DFT results

| formula | functional | remark | ΔH_rxn at 298 K [kJ mol⁻¹] |
|---|---|---|---|
| gas-phase reaction WOI → WI + O | ωB97M-V//PBE0-D3(BJ) | not checked against measurements | 705.1 |